Simulation summary

At the r²SCAN level, Na<sub>i</sub> migration in vanadium aluminum carbide in P6<sub>3</sub>/mmc shows a local magnetic moment on Na in the transition state of 0 μ_B, a saddle-point relaxation volume of 19.2 Å^3, a d<sub>min</sub>(Na-Al) at the TS of 2.21 angstrom and a d<sub>min</sub>(Na-V) at the TS of 2.67 angstrom.